Crystal  Case  Method  Remark  E_B(Hf 4f, with defect) − E_B(Hf 4f, same atom without defect) [eV]
amorphous HfO2/amorphous Al2O3 heterostructure  Hf atom (bonded to 7 O at 2.04 to 2.38 Å; 2.9 Å from the defect's centre; 3.2 Å into the amorphous HfO2 from the interface) at an O vacancy (charge +2; 1.7 Å into the amorphous HfO2 from the interface) in a stack  r2SCAN ΔSCF on HSE06 geometries  atoms' shifts narrowly missed their lab check; one small model of the interface; includes a wider rearrangement of the stack; the frozen core made Hf's shifts 21% too large in test molecules  0.28